Calculated properties

Crystal; System; Theory; Remark; Adsorbate binding energy Eb (more negative = stronger binding) [eV]
Te(SiMe3)2 adsorbed on α-cristobalite SiO2(101) with 4.9 single silanols per nm²; coverage 0.61 per nm², intact; rev-vdW-DF2//r2SCAN+rVV10; the same calculation in r2SCAN+rVV10 missed its lab check; -0.77